Computed values

crystal  space group  method  density of states within about 0.4 eV of the Fermi level [states/eV per atom]
rhombohedral Yb3Pd4  R-3  GGA-PBEsol  6.854